At the RPBE level, a 5-atom Sn cluster on bare β-Mo2N(001) (lowest form found, unreacted with the surface) (remark: the same calculation in r2SCAN+rVV10 missed its lab check) shows a per-atom dissociation energy of the supported cluster into isolated adatoms of -0.08 eV, an adatom detachment energy (one atom, final state an isolated adatom) of -0.04 eV, an average binding energy per atom of the supported cluster, free-atom reference (positive = bound) of 3.44 eV and a splitting energy into 3-atom + 2-atom adsorbed clusters of 0.50 eV.
According to r2SCAN+rVV10, a 2-atom Rh cluster on bare bixbyite In2O3(111) (putative global minimum, including any reaction with the surface) (remark: this method missed its lab check; it reacts with the surface, and a lower structure may well be missing) has a per-atom dissociation energy of the supported cluster into isolated adatoms of 0.60 eV, an E_f/atom, referenced to the bulk metal of 2.25 eV and an average binding energy per atom of the supported cluster, free-atom reference (positive = bound) of 3.53 eV.
According to r2SCAN+rVV10, Ru5 cluster adsorbed on clean RuO2(110) (lowest-energy structure found, unreacted with the surface) (remark: this method missed its lab check; the slab's magnetism may be an artefact) has a per-atom dissociation energy of the supported cluster into isolated adatoms of 1.40 eV, an adatom detachment energy (one atom, final state an isolated adatom) of 1.46 eV, an E_f/atom, referenced to the bulk metal of 1.69 eV and an average binding energy per atom of the supported cluster, free-atom reference (positive = bound) of 4.98 eV.
According to PBEsol, a 4-atom Sn cluster on W(110) (lowest form found, unreacted with the surface) (remark: the same calculation in r2SCAN+rVV10 missed its lab check) has a per-atom dissociation energy of the supported cluster into isolated adatoms of 0.17 eV, an adatom detachment energy (one atom, final state an isolated adatom) of 0.22 eV and a splitting energy into 2-atom + 2-atom adsorbed clusters of 0.15 eV.
According to PBEsol, adsorbed Mg cluster of size n = 5 on Si(111) whose top Si atoms each carry one H (lowest-energy structure found, unreacted with the surface) (remark: the same calculation in r2SCAN+rVV10 missed its lab check; a larger cell may hold a lower, longer shape; rests on an intact structure that is metastable against reacting with the surface; a cluster reacted with the surface in this method; the flat form may be barely stable, or a saddle) has a per-atom dissociation energy of the supported cluster into isolated adatoms of 0.43 eV, an adatom detachment energy (one atom, final state an isolated adatom) of 0.57 eV, an E_f/atom, referenced to the bulk metal of 1.16 eV, an average binding energy per atom of the supported cluster, free-atom reference (positive = bound) of 0.56 eV and a splitting energy into 3-atom + 2-atom adsorbed clusters of 0.87 eV.
According to r2SCAN+rVV10, Ir5 cluster adsorbed on clean NiAl(110) (lowest-energy structure found, unreacted with the surface) (remark: this method missed its lab check; a larger cell may hold a lower, longer shape; rests on an intact structure that is metastable against reacting with the surface) has a per-atom dissociation energy of the supported cluster into isolated adatoms of 0.57 eV, an adatom detachment energy (one atom, final state an isolated adatom) of 0.84 eV, an E_f/atom, referenced to the bulk metal of 1.31 eV, an average binding energy per atom of the supported cluster, free-atom reference (positive = bound) of 6.26 eV and a splitting energy into 3-atom + 2-atom adsorbed clusters of 1.00 eV.
At the r2SCAN+rVV10 level, a 2-atom Mo cluster on bare θ-TaN(0001), ending in Ta (lowest form found, unreacted with the surface) (remark: this method missed its lab check; the program warned about an electronic state; the slab's magnetism may be an artefact) shows a per-atom dissociation energy of the supported cluster into isolated adatoms of 0.35 eV, an adatom detachment energy (one atom, final state an isolated adatom) of 0.70 eV, an E_f/atom, referenced to the bulk metal of 0.66 eV and an average binding energy per atom of the supported cluster, free-atom reference (positive = bound) of 5.33 eV.
According to PBEsol, a 3-atom Ir cluster on bare MgO(100) (lowest form found, unreacted with the surface) (remark: the same calculation in r2SCAN+rVV10 missed its lab check) has a per-atom dissociation energy of the supported cluster into isolated adatoms of 2.20 eV, an adatom detachment energy (one atom, final state an isolated adatom) of 3.77 eV, an E_f/atom, referenced to the bulk metal of 3.77 eV and an average binding energy per atom of the supported cluster, free-atom reference (positive = bound) of 4.61 eV.
According to r2SCAN+rVV10, Al_3 adsorbed on NH-for-N substituted TiN(111) (the next N layer fully replaced by NH) (lowest-energy structure found, unreacted with the surface) (remark: this method missed its lab check; an idealized termination) has a per-atom dissociation energy of the supported cluster into isolated adatoms of -0.27 eV, an adatom detachment energy (one atom, final state an isolated adatom) of -0.48 eV, an E_f/atom, referenced to the bulk metal of 0.45 eV and an average binding energy per atom of the supported cluster, free-atom reference (positive = bound) of 3.29 eV.
According to r2SCAN+rVV10, nickel cluster containing 2 atoms, supported on copper(100) (lowest-energy structure found, unreacted with the surface) (remark: this method missed its lab check) has a per-atom dissociation energy of the supported cluster into isolated adatoms of 0.31 eV, an adatom detachment energy (one atom, final state an isolated adatom) of 0.62 eV, an E_f/atom, referenced to the bulk metal of 1.11 eV and an average binding energy per atom of the supported cluster, free-atom reference (positive = bound) of 3.73 eV.
At the PBEsol level, a 4-atom Ru cluster on Ru(0001) (lowest form found, unreacted with the surface) (remark: the same calculation in r2SCAN+rVV10 missed its lab check; a larger cell may hold a lower, longer shape) shows a per-atom dissociation energy of the supported cluster into isolated adatoms of 0.46 eV, an adatom detachment energy (one atom, final state an isolated adatom) of 0.62 eV, an E_f/atom, referenced to the bulk metal of 1.06 eV, an average binding energy per atom of the supported cluster, free-atom reference (positive = bound) of 6.71 eV and a splitting energy into 2-atom + 2-atom adsorbed clusters of 1.18 eV.
According to PBEsol, a supported Rh4 cluster on the bare (10-10) facet of ZnO in the wurtzite (B4) structure (lowest-energy structure found, unreacted with the surface) (remark: the same calculation in r2SCAN+rVV10 missed its lab check; its magnetic state differs between methods) has a per-atom dissociation energy of the supported cluster into isolated adatoms of 1.56 eV, an adatom detachment energy (one atom, final state an isolated adatom) of 2.19 eV, an E_f/atom, referenced to the bulk metal of 2.36 eV and an average binding energy per atom of the supported cluster, free-atom reference (positive = bound) of 4.31 eV.
At the HSE06+D3(BJ)//r2SCAN+rVV10 level, a supported Cu6 cluster on CH3-modified SiO2(101) (α-cristobalite phase, Si-CH3 density 4.9 nm⁻²) (lowest-energy structure found, unreacted with the surface) (remark: the same calculation in r2SCAN+rVV10 missed its lab check) shows a per-atom dissociation energy of the supported cluster into isolated adatoms of 1.60 eV, an average binding energy per atom of the supported cluster, free-atom reference (positive = bound) of 1.84 eV and a splitting energy into 4-atom + 2-atom adsorbed clusters of 1.74 eV.
At the RPBE level, a 5-atom Mo cluster on Mo(110) (lowest form found, unreacted with the surface) (remark: the same calculation in r2SCAN+rVV10 missed its lab check) shows a per-atom dissociation energy of the supported cluster into isolated adatoms of 0.34 eV, an adatom detachment energy (one atom, final state an isolated adatom) of 0.31 eV, an E_f/atom, referenced to the bulk metal of 0.60 eV, an average binding energy per atom of the supported cluster, free-atom reference (positive = bound) of 5.05 eV and a splitting energy into 3-atom + 2-atom adsorbed clusters of 0.61 eV.
At the RPBE level, a 6-atom W cluster on bare TiC(100) (lowest form found, unreacted with the surface) (remark: the same calculation in r2SCAN+rVV10 missed its lab check) shows a per-atom dissociation energy of the supported cluster into isolated adatoms of 1.24 eV, an adatom detachment energy (one atom, final state an isolated adatom) of 1.46 eV, an E_f/atom, referenced to the bulk metal of 1.83 eV, an average binding energy per atom of the supported cluster, free-atom reference (positive = bound) of 5.83 eV and a splitting energy into 4-atom + 2-atom adsorbed clusters of 2.37 eV.
At the rev-vdW-DF2 level, Rh_5 cluster on 1L-WS2 (lowest-energy structure found, unreacted with the surface) (remark: the same calculation in r2SCAN+rVV10 missed its lab check) shows a per-atom dissociation energy of the supported cluster into isolated adatoms of 0.94 eV, an adatom detachment energy (one atom, final state an isolated adatom) of 1.52 eV, an E_f/atom, referenced to the bulk metal of 2.18 eV, an average binding energy per atom of the supported cluster, free-atom reference (positive = bound) of 3.93 eV and a splitting energy into 3-atom + 2-atom adsorbed clusters of 2.25 eV.
At the rev-vdW-DF2 level, Al2 cluster on defective freestanding 1L-MoS2, with 1 of every 16 top-face S atoms missing (lowest-energy structure found, unreacted with the surface) (remark: the same calculation in r2SCAN+rVV10 missed its lab check; each separated part has a vacancy of its own; the flat form isn't level) shows a per-atom dissociation energy of the supported cluster into isolated adatoms of 0.28 eV and an adatom detachment energy (one atom, final state an isolated adatom) of 0.56 eV.
At the PBEsol level, Mo_5 cluster on 1L-WSe2 (lowest-energy structure found, unreacted with the surface) (remark: the same calculation in r2SCAN+rVV10 missed its lab check) shows a per-atom dissociation energy of the supported cluster into isolated adatoms of 3.14 eV, an E_f/atom, referenced to the bulk metal of 3.02 eV and an average binding energy per atom of the supported cluster, free-atom reference (positive = bound) of 4.10 eV.
According to PBEsol, Ni_2 on bare Ge(100)-p(2×2) featuring buckled surface dimers, no passivation (putative global minimum, including any reaction with the surface) (remark: the same calculation in r2SCAN+rVV10 missed its lab check; an atom lies within the surface; it reacts with the surface, and a lower structure may well be missing) has a per-atom dissociation energy of the supported cluster into isolated adatoms of 0.48 eV, an E_f/atom, referenced to the bulk metal of 0.17 eV and an average binding energy per atom of the supported cluster, free-atom reference (positive = bound) of 5.29 eV.
At the r2SCAN+rVV10 level, Ti5 cluster adsorbed on clean GaN(10-10) (lowest-energy structure found, unreacted with the surface) (remark: this method missed its lab check; rests on an intact structure that is metastable against reacting with the surface; the flat form isn't level) shows a per-atom dissociation energy of the supported cluster into isolated adatoms of -0.05 eV, an adatom detachment energy (one atom, final state an isolated adatom) of -0.26 eV, an E_f/atom, referenced to the bulk metal of 0.54 eV, an average binding energy per atom of the supported cluster, free-atom reference (positive = bound) of 4.34 eV and a splitting energy into 3-atom + 2-atom adsorbed clusters of -0.90 eV.
At the r2SCAN+rVV10 level, tin cluster containing 4 atoms, supported on cobalt(0001) (lowest-energy structure found, unreacted with the surface) (remark: this method missed its lab check) shows a per-atom dissociation energy of the supported cluster into isolated adatoms of 0.10 eV, an adatom detachment energy (one atom, final state an isolated adatom) of 0.16 eV, an average binding energy per atom of the supported cluster, free-atom reference (positive = bound) of 4.33 eV and a splitting energy into 2-atom + 2-atom adsorbed clusters of 0.27 eV.
According to r2SCAN+rVV10, a cluster of 3 Zn atoms on the bare monoclinic HfO2(-111) surface (lowest-energy structure found, unreacted with the surface) (remark: this method missed its lab check) has a per-atom dissociation energy of the supported cluster into isolated adatoms of 0.24 eV, an adatom detachment energy (one atom, final state an isolated adatom) of 0.60 eV, an E_f/atom, referenced to the bulk metal of 0.91 eV and an average binding energy per atom of the supported cluster, free-atom reference (positive = bound) of 0.78 eV.
According to HSE06+D3(BJ)//r2SCAN+rVV10, a 2-atom Ti cluster on bare AlN(10-10) (lowest form found, unreacted with the surface) (remark: the same calculation in r2SCAN+rVV10 missed its lab check; a much lower form may have been missed) has a per-atom dissociation energy of the supported cluster into isolated adatoms of -0.08 eV, an adatom detachment energy (one atom, final state an isolated adatom) of -0.16 eV and an average binding energy per atom of the supported cluster, free-atom reference (positive = bound) of 3.47 eV.
At the RPBE level, Ni3 cluster adsorbed on clean ZrN(100) (lowest-energy structure found, unreacted with the surface) (remark: the same calculation in r2SCAN+rVV10 missed its lab check) shows a per-atom dissociation energy of the supported cluster into isolated adatoms of 0.43 eV, an adatom detachment energy (one atom, final state an isolated adatom) of 0.50 eV, an E_f/atom, referenced to the bulk metal of 0.96 eV and an average binding energy per atom of the supported cluster, free-atom reference (positive = bound) of 3.17 eV.